Formula	Space group	System	observed	Functional	Remark	Result
HfS2Se2Ti	-	two-dimensional crystal, +1.6% biaxial strain in its plane	-	revTPSS	-	electron affinity 5.5 eV
orthorhombic BiI2SbSe2	Pmn2_1, #31	-	-	PBE+D3	-	theoretical band gap 1.3 eV
monoclinic Ni5Pd2	C2/m, #12	spins ferromagnetic	-	AM05	-	net magnetic moment 0.6 μB/atom
trigonal PtSTe	P3m1, #156	-	-	LDA (VWN)	-	density of states within about 0.2 eV of the Fermi level 0.267 states/eV per atom
cubic Cs2F6InRb	Fm-3m, #225	-4.5% uniaxial strain along [111], other dimensions held	-	PBE+D3(BJ)	doubtful	hole mass (harmonic mean over directions) 1.721 m_e
Nb2CoCuSn2	P3m1	+1.5% uniaxial strain along [1-100]	-	RPBE	-	density of states within about 0.2 eV of the Fermi level 0.814 states/eV per atom
monoclinic Ge2SeSn2Te3	Pm, #6	-1.5% uniaxial strain along [100]	-	rSCAN	-	theoretical smallest direct gap 0.483 eV
TiTaVSi6	P2	-3% biaxial strain in the (001) plane	-	PBEsol	-	volume 13 Å³/atom
tetragonal O6RuSr2Zr	P4/mcc, #124	-	-	PBE	-	density of states within about 0.4 eV of the Fermi level 0.272 states/eV per atom; spin polarisation near the Fermi level -52.16 %; largest spin moment on one atom 1.402 μB; energy relative to the I4/m order 20.92 meV/atom
tetragonal C2TiV	P4/mmm, #123	-	-	LDA	-	volume 9 Å³/atom
tetragonal Ba2CoO6Ta	P4/mmm, #123	at 12 GPa	-	PBEsol	-	volume 12 Å³/atom
tetragonal Fe3MoO12Sr4	P4/mmm, #123	-1.5% uniaxial strain along [100]	-	PBEsol	-	lattice constant c 7.757 Å; density 5.885 g/cm³; mean distance to the nearest neighbour 2.058 Å; shortest distance from Mo to its first shell of neighbours 1.904 Å; longest distance from Mo to its first shell of neighbours 1.914 Å; mean transverse strain 0.438 %
Sn2ZrTiO6	Pmm2	-3% uniaxial strain along [010]	-	PBEsol	-	energy relative to the unstrained cell 5.070 meV/atom; uniaxial stress, positive in tension -3.772 GPa
monoclinic C3HfN3Ti5	Cm, #8	-	-	WC	-	volume 10 Å³/atom
orthorhombic HfPb3Se9Ti2	Cmmm, #65	-	-	PBEsol	-	formation energy -0.7 eV/atom
monoclinic InN4ScY2	P2/m, #10	-	-	RPBE	-	shear modulus (Hill average) 97.21 GPa; Young's modulus (Hill average) 241.0 GPa; Poisson's ratio (Hill average) 0.239; longitudinal speed of sound in a polycrystal 6.940 km/s; transverse speed of sound in a polycrystal 4.062 km/s
hexagonal CrNbS4	P-6m2, #187	at 2 GPa	-	rVV10	doubtful	density of states within about 0.2 eV of the Fermi level 0.494 states/eV per atom
orthorhombic Au2NiPd2Pt3	Fmm2, #42	+1.5% biaxial strain in the (010) plane	-	MACE-MPA-0 (machine-learned potential)	-	energy relative to the unstrained cell 6.440 meV/atom; mean in-plane stress, positive in tension 4.162 GPa
orthorhombic CoFeNiPt	Pmmm, #47	-	-	PBE	-	formation energy -0.1 eV/atom
orthorhombic Ba2O6SnTi	Pmm2, #25	+1% uniaxial strain along [001]	-	PET-OMat-S (machine-learned potential)	-	volume 14 Å³/atom
hexagonal Co3GePd3Si2	P-6, #174	spins ferromagnetic	-	PW91	-	density of states within about 0.4 eV of the Fermi level 0.804 states/eV per atom; spin polarisation near the Fermi level -45.60 %; largest spin moment on one atom 0.661 μB
monoclinic GeO4Si	C2, #5	-1.5% uniaxial strain along [001]	-	rSCAN	-	mean electron effective mass 0.60 m_e
trigonal CuGaSSe	P-3m1, #164	-	-	PBE+D3(BJ)	-	density 4.952 g/cm³; mean distance to the nearest neighbour 2.384 Å; lattice constant a 3.981 Å; lattice constant c 11.94 Å; mean distance from the Cu site to its 4 nearest neighbours 2.340 Å
monoclinic AlAsGaSb	C2/m, #12	-	-	r²SCAN	-	density of states within about 0.2 eV of the Fermi level 0.320 states/eV per atom; mean Fermi velocity 11.57 10⁵ m/s
tetragonal BTO	P4mm, #99	+1.5% biaxial strain in the (100) plane	unstrained BaTiO3 (P4mm): electron mass = 6.5 m_e	LAK	-	mean electron effective mass 0.75 m_e
hexagonal Na2S (sodium sulphide)	P6_3/mmc, #194	-	-	PBE	-	theoretical band gap 1.6 eV
monoclinic KMnP2S7	C2, #5	-	-	PBE	doubtful: the average over energy may be far from the value at the Fermi level itself, and can even change the other way	spin polarisation near the Fermi level 84.72 %
monoclinic Cl8HfZr	P2, #3	+1.5% biaxial strain in the (001) plane	-	optB88-vdW	-	volume 27 Å³/atom
trigonal GeC (germanium carbide)	P3m1, #156	-4.5% biaxial strain in the (0001) plane	-	r²SCAN	-	strain normal to the (0001) plane 1.070 %
trigonal C3NbW2	P3m1, #156	P3m1 order with 17% unlike pairs	-	PW91	-	volume 13 Å³/atom
SnGe2Si3N8	Pm	+1% uniaxial strain along [001]	-	PBE+D3(BJ)	-	volume 12 Å³/atom
CdLu2S4 thiospinel	-	-	-	PBE	-	mean electron effective mass 0.22 m_e